Simulation summary

compound; symmetry; case; functional; remark; result
PbNiC₂O₆; R3̄m; P = 5 GPa; PBEsol; -; net moment 0.20 μB/atom
Y₂Si₂O₇; Fd3̄m; [110] axis strained uniaxially by +0.5%; PBEsol; doubtful; hole mass (harmonic mean over directions) 1.456 m_e
CdHg₃Zn₄S₈; P3m1; -; PBEsol; -; bulk modulus 67 GPa
Ga₃Al₅P₇As; R3m; -; HSE06; -; "lattice constant a 3.881 Å; lattice constant c 76.07 Å; density 3.192 g/cm³; mean distance to the nearest neighbour 2.370 Å; shortest distance from Ga to its first shell of neighbours 2.369 Å; longest distance from Ga to its first shell of neighbours 2.374 Å"
Fe₂Al; P3̄m1; -; HSE06; -; "density of states within about 0.2 eV of the Fermi level 0.269 states/eV per atom; spin polarisation near the Fermi level -2.78 %; largest spin moment on one atom 2.876 μB"
CuInSeS; C2; ordered P1 structure with 50% unlike-atom pairs; mBEEF; doubtful: it includes the strain energy of another functional's geometry; energy of formation -0.44 eV/atom
K2PbBr4; C2/m; -; PET-MAD-S 1.6 (machine-learned potential); -; bulk modulus 15 GPa
Sr₄CaO₅; I4/m; -; PBEsol+D3; -; "shear modulus (Hill average) 70.49 GPa; Young's modulus (Hill average) 173.5 GPa; elastic constant C11 215.0 GPa; elastic constant C12 58.91 GPa; elastic constant C13 48.73 GPa"
ZrNi₇; P6̄m2; in the NbNi₇ lattice; HSE06; -; calculated band gap 0.00 eV
Cu₂HgGeSe₂Te₂; Fmm2; -; LDA; -; density of states within about 0.4 eV of the Fermi level 0.158 states/eV per atom
Cs₂CoF₆; Fm3̄m; -; LDA; -; net moment 0.52 μB/atom
YRu2AsP; I4mm; -; PBEsol; -; volume 16.2 Å³/atom